Computed values

When the sodium (100) (Im-3m)/barium stannate (100) (Pm-3m) interface is calculated with r2SCAN+rVV10 (remark: this method failed a lab check: work of separation), the interfacial work of separation is 1.97 J m⁻².
We ran r2SCAN+rVV10 on the PdCu₃ (111) (Pm-3m)/boron suboxide (0001) (R-3m) interface, fit 3 (remark: this method failed a lab check: work of separation) and found that its interfacial work of separation is 3.96 J m⁻².
When the MgO₂H₂ (0001) (P-3m1)/calcium scandate (100) (Pnma) interface is calculated with r2SCAN+rVV10, the interfacial work of separation is 0.850 J m⁻², the closest atomic contact across the interface is 1.51 angstrom and the interface dipole barrier is -1.10 eV.
When the Zr₃GeO₈ (101) (I-42m)/barium nickelate (10-10) (P6₃/mmc) interface is calculated with r2SCAN+rVV10, the interfacial work of separation is 1.47 J m⁻², the closest atomic contact across the interface is 2.22 angstrom and the interface dipole barrier is 2.51 eV.
We ran r2SCAN+rVV10 on the palladium diantimonide (100) (Pa-3)/strontium hydride (001) (Pnma) interface (remark: this method failed a lab check: work of separation) and found that its interfacial work of separation is 0.760 J m⁻².
We ran r2SCAN+rVV10 on the copper antimony disulfide (001) (Pnma)/zinc monoantimonide (001) (Pbca) interface and found that its interfacial work of separation is 0.598 J m⁻², its closest atomic contact across the interface is 2.48 angstrom and its interface dipole barrier is 0.322 eV.
We ran r2SCAN+rVV10 on the neodymium monoselenide (100) (Fm-3m)/neodymium antimonide (100) (Fm-3m) interface and found that its interfacial work of separation is 0.842 J m⁻², its closest atomic contact across the interface is 3.27 angstrom and its Φ(film) − Φ(substrate) is -1.47 eV.
When the titanium nitride (100) (Fm-3m)/thulium (0001) (P6₃/mmc) interface is calculated with r2SCAN+rVV10, the interfacial work of separation is 2.64 J m⁻², the closest atomic contact across the interface is 2.31 angstrom and the Φ(film) − Φ(substrate) is -0.560 eV.
When the tungsten carbide (11-20) (P-6m2)/nickel disilicide (111) (Fm-3m) interface is calculated with r2SCAN+rVV10, the interfacial work of separation is 3.28 J m⁻², the closest atomic contact across the interface is 1.83 angstrom and the Φ(film) − Φ(substrate) is 0.0800 eV.
We ran r2SCAN+rVV10 on the hafnium (0001) (P6₃/mmc)/CaO₂H₂ (0001) (P-3m1) interface (remark: this method failed a lab check: work of separation) and found that its interfacial work of separation is 0.689 J m⁻².
We ran r2SCAN+rVV10 on the tungsten (110)/yttrium orthosilicate (001) interface (remark: this method failed a lab check: a work of adhesion's change between two substrates) and found that its interfacial work of separation is 1.46 J m⁻², its work of adhesion (limited to the metal's work of cohesion) is 1.46 J m⁻² and its contact angle θ is 129 degrees.
We ran r2SCAN+rVV10 on the copper (100) (Fm-3m)/tungsten (100) (Im-3m) interface, fit 4 and found that its interfacial work of separation is 4.08 J m⁻², its closest atomic contact across the interface is 2.45 angstrom and its Φ(film) − Φ(substrate) is 0.347 eV.